{"formula": "monoclinic ordered Hf1.5Zr0.5CN", "sg": "Pm", "case": "+1% [001] uniaxial strain", "xc": "revTPSS", "N(E) within ~0.2 eV of EF [states/eV per atom]": 0.247}
{"formula": "orthorhombic WTiO4", "sg": "Cmmm", "case": "P = 8 GPa", "xc": "DFT (PBEsol)", "a [Å]": 6.564, "b-axis length [Å]": 6.779, "length of lattice vector c [Å]": 2.806, "mass density [g/cm³]": 7.864, "mean NN distance [Å]": 1.946}
{"formula": "trigonal ZnAl2HfO6", "sg": "P-3m1", "xc": "optB88-vdW", "effective mass of electrons [m0]": 1.59}
{"formula": "ordered W0.5Mo0.5S2", "case": "two-dimensional crystal", "xc": "DFT (PBE)", "electron affinity (EA) [eV]": 4.1}
{"formula": "monoclinic SiSe2", "sg": "C2", "case": "-1% equibiaxial strain in (001)", "xc": "DFT (PBE)", "theoretical Eg^dir [eV]": 1.642}
{"formula": "trigonal InBNP", "sg": "P3m1", "case": "in the unit cell of GaBNP", "xc": "MACE-MPA-0 (machine-learned potential)", "elastic stiffness coefficient c44 [GPa]": 11.07, "isotropic Poisson ratio (VRH)": 0.408}
{"formula": "cubic YBi", "sg": "Fm-3m", "case": "in the unit cell of YSb", "xc": "optB86b-vdW", "N(E) within ~0.2 eV of EF [states/eV per atom]": 0.150, "average band velocity magnitude at EF [10⁵ m/s]": 7.797, "Voigt–Reuss–Hill shear modulus [GPa]": 36.19, "Hill-averaged Young's modulus [GPa]": 93.17, "elastic stiffness coefficient c11 [GPa]": 182.9, "elastic stiffness coefficient c12 [GPa]": 18.05}
{"formula": "RuCoPtSi6", "sg": "Imm2", "case": "+0.75% biaxial strain in the (100) plane", "xc": "DFT (PBE)", "average volume per atom [Å³/atom]": 15}
{"formula": "hexagonal PdNi", "sg": "P-6m2", "xc": "DFT (PBEsol)", "net magnetic moment μ [μB/atom]": 0.5}
{"formula": "Cd6S5Se", "sg": "P-4m2", "xc": "DFT (PBEsol)", "hole conductivity effective mass (directional harmonic mean) [m0]": 0.259, "Voigt–Reuss–Hill shear modulus [GPa]": 17.19, "Hill-averaged Young's modulus [GPa]": 47.05, "elastic stiffness coefficient c11 [GPa]": 88.87, "elastic stiffness coefficient c12 [GPa]": 37.43}
{"formula": "orthorhombic Ti2TaCu6Pt3", "sg": "Pmm2", "xc": "AM05", "remark": "doubtful: it includes the strain energy of another functional's geometry", "formation energy per atom [eV/atom]": -0.2}
{"formula": "orthorhombic CoPtCu2", "sg": "Pmmm", "xc": "SevenNet-0 (machine-learned potential)", "remark": "doubtful: it relaxed to a cell whose proportions differ from the given one's by over 8%", "average volume per atom [Å³/atom]": 13}